Calculated properties

At the r2SCAN meta-GGA level, BaSc2Ge3O10 (P2_1/m) shows an electron density of states mass of 0.57 m_e, an effective density of conduction states at 300 K of 1.1e+19 per cm³, a distance to the next conduction band of 0.59 eV, a hole mass of 7.5 m_e, a hole density of states mass of 8.2 m_e and an effective density of valence states at 300 K of 5.9e+20 per cm³.
At the r2SCAN meta-GGA level, Rb5KF6 (C2/m) shows an electron density of states mass of 0.49 m_e, an effective density of conduction states at 300 K of 8.6e+18 per cm³, a distance to the next conduction band of 2.18 eV, a hole mass of 7.7 m_e, a hole density of states mass of 26 m_e and an effective density of valence states at 300 K of 3.3e+21 per cm³.
According to r2SCAN+U+rVV10, CsBiCo2Br8 (R-3) has an electron density of states mass of 14 m_e, an effective density of conduction states at 300 K of 1.3e+21 per cm³, a distance to the next conduction band of its spin of 0.18 eV, a hole mass of 6.8 m_e, a hole density of states mass of 9.6 m_e and an effective density of valence states at 300 K of 7.4e+20 per cm³.
According to r2SCAN meta-GGA, magnesium acetylide (P4_2/mnm) has an electron density of states mass of 0.51 m_e, an effective density of conduction states at 300 K of 9.3e+18 per cm³, a distance to the next conduction band of 2.53 eV, a hole mass of 1.5 m_e, a hole density of states mass of 3.7 m_e and an effective density of valence states at 300 K of 1.8e+20 per cm³.
According to r2SCAN meta-GGA, palladium sulfate (P4_2/m) has an electron density of states mass of 12 m_e, an effective density of conduction states at 300 K of 1e+21 per cm³, a distance to the next conduction band of 0.00 eV, a hole mass of 3.7 m_e, a hole density of states mass of 5.9 m_e and an effective density of valence states at 300 K of 3.6e+20 per cm³.
At the r2SCAN meta-GGA level, Ho3Au3Sb4 (I-43d) shows an electron density of states mass of 0.47 m_e, an effective density of conduction states at 300 K of 8e+18 per cm³, a distance to the next conduction band of 0.00 eV, a hole mass of 1.0 m_e, a hole density of states mass of 4.6 m_e and an effective density of valence states at 300 K of 2.5e+20 per cm³.
At the r2SCAN+rVV10 level, Cs2LiP (Cmcm) shows an electron density of states mass of 0.26 m_e, an effective density of conduction states at 300 K of 3.4e+18 per cm³, a distance to the next conduction band of 0.16 eV, a hole mass of 2.7 m_e, a hole density of states mass of 3.5 m_e and an effective density of valence states at 300 K of 1.7e+20 per cm³.
At the r2SCAN+rVV10 level, Ru4H3BC12O12 (Cm) shows an electron density of states mass of 10 m_e, an effective density of conduction states at 300 K of 8e+20 per cm³, a distance to the next conduction band of 0.13 eV, a hole mass of 47 m_e, a hole density of states mass of 18 m_e and an effective density of valence states at 300 K of 2e+21 per cm³.
According to r2SCAN+U, BaCe2O4 (Pnma) has an electron density of states mass of 0.51 m_e, an effective density of conduction states at 300 K of 9.2e+18 per cm³, a distance to the next conduction band of its spin of 0.37 eV, a distance to the conduction bottom of the other spin of 0.14 eV, a hole mass of 28 m_e and a hole density of states mass of 17 m_e.
At the r2SCAN+rVV10 level, C14H9CuN6S (Ama2) shows an electron density of states mass of 2.8 m_e, an effective density of conduction states at 300 K of 1.2e+20 per cm³, a distance to the next conduction band of 0.00 eV, a hole mass of 2.1 m_e, a hole density of states mass of 3.6 m_e and an effective density of valence states at 300 K of 1.7e+20 per cm³.
According to r2SCAN meta-GGA, Ti2PdPtGe2 (Pm) has an electron density of states mass of 1.7 m_e, an effective density of conduction states at 300 K of 5.8e+19 per cm³, a distance to the next conduction band of 0.03 eV, a hole mass of 1.2 m_e, a hole density of states mass of 3.8 m_e and an effective density of valence states at 300 K of 1.8e+20 per cm³.
According to r2SCAN+U, Zn2MnNbO6 (P1) has an electron density of states mass of 2.5 m_e, an effective density of conduction states at 300 K of 1e+20 per cm³, a distance to the next conduction band of its spin of 1.27 eV, a hole mass of 2.0 m_e, a hole density of states mass of 2.3 m_e and an effective density of valence states at 300 K of 8.8e+19 per cm³.
At the r2SCAN meta-GGA level, Rb3La2YO6 (C2/m) shows an electron density of states mass of 1.2 m_e, an effective density of conduction states at 300 K of 3.5e+19 per cm³, a distance to the next conduction band of 0.66 eV, a hole mass of 3.5 m_e, a hole density of states mass of 6.2 m_e and an effective density of valence states at 300 K of 3.8e+20 per cm³.
According to r2SCAN+rVV10, C5H12N2S (C2/c) has an electron density of states mass of 6.2 m_e, an effective density of conduction states at 300 K of 3.8e+20 per cm³, a distance to the next conduction band of 0.07 eV, a hole mass of 1.7 m_e, a hole density of states mass of 2.5 m_e and an effective density of valence states at 300 K of 1e+20 per cm³.
According to r2SCAN meta-GGA, Bi2O3(SeO4) (P1) has an electron density of states mass of 5.5 m_e, an effective density of conduction states at 300 K of 3.3e+20 per cm³, a distance to the next conduction band of its spin of 0.05 eV, a distance to the conduction bottom of the other spin of 0.04 eV, a hole mass of 5.6 m_e and a hole density of states mass of 4.2 m_e.
According to r2SCAN+rVV10, K3Cd2Cl7 (I4/mmm) has an electron density of states mass of 0.56 m_e, an effective density of conduction states at 300 K of 1.1e+19 per cm³, a distance to the next conduction band of 1.19 eV, a hole mass of 2.1 m_e, a hole density of states mass of 11 m_e and an effective density of valence states at 300 K of 9.1e+20 per cm³.